- Pt$_{2}$YZr (No. 38): r2SCAN meta-GGA average volume per atom 20 Å³ per atom
- AuGaTi (No. 194): r2SCAN meta-GGA average volume per atom 16 Å³ per atom